## isolated Ar⁰–Cd⁰ atom pair, best candidate found for the electronic ground state
scalar-relativistic r2SCAN results
highest occupied molecular orbital energy at a separation of 3.5 Å: -5.73 eV

## interstitial hydrogen near the interfaces of Si₃N₄ with the two polar faces of GaN, 1.8 Å into the amorphous Si3N4 from interface 2, the N face, (000-1), of GaN against Si3N4, bonded to 1 N at charge +1, bonded to 1 Si at charge -1, Fermi level at the VBM of GaN, against H2 molecules
HSE results
remark: one site in one model; the H stays a proton, with its electrons on the stack's own atoms; not checked against measurements
formation energy, charge state 0: 0.31 eV